{"compound": "monoclinic HgSrSi", "space_group": "#12", "method": "r²SCAN", "computed VBM–CBM gap [eV]": 0.00}
{"compound": "trigonal ZnMg4CaP4", "space_group": "#156", "method": "r²SCAN+rVV10", "density ρ [g/cm³]": 2.75, "signed distance to the hull of all other phases (positive above) [meV atom⁻¹]": 29, "cohesive energy Ec [eV per atom]": 3.42}
{"compound": "hexagonal Be2Ti", "space_group": "#191", "method": "r²SCAN", "formation energy [eV per atom]": -0.16}
{"compound": "orthorhombic W2TiScB6", "space_group": "#38", "method": "r²SCAN", "density ρ [g/cm³]": 9.12, "signed distance to the hull of all other phases (positive above) [meV atom⁻¹]": -23, "cohesive energy Ec [eV per atom]": 6.96, "D(EF) [per eV per atom]": 0.20}
{"compound": "hexagonal GaLa3", "space_group": "#194", "method": "r²SCAN", "incompressibility [GPa]": 40}
{"compound": "monoclinic Fe2LaBaON3", "space_group": "#12", "method": "r²SCAN", "magnetization M [μ_B/atom]": 0.00}
{"compound": "monoclinic AgSeS2", "space_group": "#13", "method": "GGA-PBE", "magnetization M [μ_B/atom]": 0.00}
{"compound": "trigonal FeYBr", "space_group": "#164", "method": "r²SCAN+rVV10", "remark": "the magnetic order is undecided", "maximum local magnetic moment [μB]": 1.75, "magnetization [T]": 0.19, "absolute value of the spin polarization at EF [%]": 65, "energy change from FM to the most stable non-FM ordering [meV per magnetic atom]": 0.0}